Simulation summary

reaction MoCp(CO)2* → MoCp(CO)* + CO* on Mo(111) / harmonic transition-state theory on rev-vdW-DF2 (remark: this method missed its lab check on barriers; the saddle has no imaginary mode on a rigid slab) / log10 of the forward rate constant in s⁻¹ at 200 °C: 10.4 / log10 of the forward rate constant in s⁻¹ at 300 °C: 11.0 / log10 of the forward rate constant in s⁻¹ at 400 °C: 11.4 / 300 °C reverse rate constant per site at unit coverages, log10(k/s⁻¹): 9.1
elementary step *SiH₂OC(CH₃)(CHC(CH₃)(O)) → *acac + *SiH₂ over IrSi(011) (Si-terminated, cell with b < a < c), acac: acetylacetonate / harmonic transition-state theory on optB88-vdW//rev-vdW-DF2 (remark: the same calculation in rev-vdW-DF2 missed its lab check on barriers; the saddle is mainly another motion than the bond's breaking) / log10 of the forward rate constant in s⁻¹ at 200 °C: 2.3 / log10 of the forward rate constant in s⁻¹ at 300 °C: 4.5 / log10 of the forward rate constant in s⁻¹ at 400 °C: 6.0 / 300 °C reverse rate constant per site at unit coverages, log10(k/s⁻¹): 10.5